Computed values

[r2SCAN+rVV10] film of cubic VN(100) on cubic ZrOS(100) (remark: this method failed a lab check: work of separation): work of separation = 1.73 J/m²
[r2SCAN+rVV10] P63/mmc MoSe2(0001) on F-43m BeS(110), fit 2: work of separation = 0.234 J/m², shortest distance across = 3.46 Å, interface dipole = 0.0431 eV
[r2SCAN+rVV10] film of NaCl-type InTe(100) on cubic Laves phase PrMg2(111), coincidence cell 3: work of separation = 1.86 J/m², shortest distance across = 2.81 Å, contact potential = 1.24 eV
[r2SCAN+rVV10] film of cubic FeCo(110) on marcasite-type OsSb2(010) (remark: this method failed a lab check: work of separation): work of separation = 2.39 J/m²
[r2SCAN+rVV10] R-3m CaCN2(11-20) on F-43m InP(110): work of separation = 0.824 J/m², shortest distance across = 2.34 Å, interface dipole = -1.58 eV
[r2SCAN+rVV10] film of post-perovskite CaPtO3(010) on rhombohedral RbPrSe2(0001): work of separation = 1.64 J/m², shortest distance across = 2.57 Å, interface dipole = 1.07 eV
[r2SCAN+rVV10] film of inverse perovskite Ti3AlN(100) on chalcopyrite CuInTe2(001) (remark: this method failed a lab check: work of separation): work of separation = 1.89 J/m²
[r2SCAN+rVV10] film of cubic ScPd3(100) on cubic TiC(100): work of separation = 2.60 J/m², shortest distance across = 2.20 Å, contact potential = 0.163 eV
[r2SCAN+rVV10] film of orthorhombic Pt3Ge2(001) on orthorhombic LaRh(010): work of separation = 2.42 J/m², shortest distance across = 2.37 Å, contact potential = 2.20 eV
[r2SCAN+rVV10] Fm-3m Pt(100) on Pm-3m CsPbCl3(100) (remark: this method failed a lab check: work of separation): work of separation = 0.889 J/m²
[r2SCAN+rVV10] film of tetragonal Cu2CdSiTe4(001) on tetragonal GeO2(100): work of separation = 0.426 J/m², shortest distance across = 2.11 Å, interface dipole = -0.958 eV
[r2SCAN+rVV10] Pnma ZrGe(110) on Cmc21 ZrGeTe4(010) (remark: this method failed a lab check: work of separation): work of separation = 0.828 J/m²